First-principles data

According to r2SCAN, tetragonal Pt5SiAs (P4/mmm, #123) has a volume of 15.6 Å³ per atom.